{"compound": "initially clean Cu(100) with 1.0 Cl atoms added per nm²", "system": "recoil ejection of Cl from the surface, kick along the outward normal to the Cl atom, which has 4 Cl-Cu bonds to the surface and is outermost, 1.01 nm² cell at 0 K", "method": "r²SCAN molecular dynamics", "remark": "not checked against measurements", "outward E_kin of Cl after escape (estimate for 5.344 eV recoil) [eV]": 1.70}